Computed values

When an O atom (bonded to 3 Al at 1.79 to 1.93 Å and 1 Ga at 2.14 Å; 1.0 Å into the amorphous Al2O3 from the interface) in a stack of Al$_2$O$_3$ (amorphous) on Ga$_2$O$_3$($\bar{2}$01) (β phase) is calculated with HSE06 ΔSCF (remark: atoms' shifts narrowly missed their lab check; one small model of the interface; the glass has partly ordered; includes this model's interface dipole), the core-level O 1s binding-energy shift (relative to the mean line inside the β-Ga2O3) is 0.22 eV.
We ran r²SCAN + Boltzmann transport with a constant mean free path on BaNb$_4$O$_6$ (P4/mmm) (r2SCAN structure) (remark: this method missed its lab check; the bands' parts of the mean Hall coefficient nearly cancel, so unequal scattering could change even its sign) and found that its apparent carrier density from the size of the mean Hall coefficient at 295 K is 7.48 ×10²² cm⁻³ and its Hall mobility at 295 K per nm of mean free path is 0.348 cm²/(V s).
When interstitial Ni in Al3Ni (Pnma) is calculated with PBEsol + dilute-defect thermodynamics (remark: not checked against measurements), the effective formation energy at low temperature (stoichiometric crystal) is 1.18 eV.
When the combined attack of HF and H$_3$O⁺ on a Si(OSiH$_3$)F$_2$-OSiH$_3$ cluster representing SiO$_2$ with Si–O bond rupture in aqueous medium (3 further explicit waters, etchant at 1 mol/L, its parts already together, associative path) is calculated with ωB97M-V/SMD//B3LYP-D4 (remark: this method missed its lab check), the gas-phase electronic part of the Gibbs energy barrier at 25 °C is 71.7 kJ/mol, the continuum solvation part of the Gibbs energy barrier at 25 °C is -97.3 kJ/mol, the zero-point part of the Gibbs energy barrier at 25 °C is 13.6 kJ/mol, the thermal enthalpy part of the Gibbs energy barrier at 25 °C is -1.5 kJ/mol and the entropic (-TΔS) part of the Gibbs energy barrier at 25 °C is 61.0 kJ/mol.